First-principles data

crystal, method, "near-Fermi-level density of states (DOS, window half-width ≈ 0.4 eV) [states/eV per atom]"
fluorite-type PtAl₂, hybrid DFT (HSE06), 0.329